Computed values

Ag1 Al1 Zr1 [P-62m] was studied in DFT-PBEsol (remark: without LO-TO splitting), where its top optical phonon equals 320 cm⁻¹.

Al2 Cu1 Ni1 [P4/mmm] was studied in BEEF-vdW (remark: without LO-TO splitting), where its top optical phonon equals 336 cm⁻¹.

Zr2VMnGe2 [P-4m2] was studied in DFT-PBEsol (remark: doubtful; without LO-TO splitting), where its top optical phonon equals 324 cm⁻¹.

Cd2 S1 Se3 Te6 Zn8 [Pm] was studied in Stillinger-Weber (force field) (remark: without LO-TO splitting), where its top optical phonon equals 395 cm⁻¹.

Within PET-OMat-S (machine-learned potential), B1 Ga3 In4 N8 [P3m1] (remark: without LO-TO splitting) is found to have a top optical phonon of 1107 cm⁻¹.

Within r2SCAN+D3(BJ), C22 F14 [C2/m] (P = 8 GPa) (remark: without LO-TO splitting) is found to have a top optical phonon of 2346 cm⁻¹.

Within DFT-PBEsol, Ta2CrRu [P4/mmm] (remark: without LO-TO splitting) is found to have a top optical phonon of 293 cm⁻¹.

Cu3 Ni2 Zr1 [P6/mmm] was studied in PET-OMat-S (machine-learned potential) (remark: without LO-TO splitting), where its top optical phonon equals 354 cm⁻¹.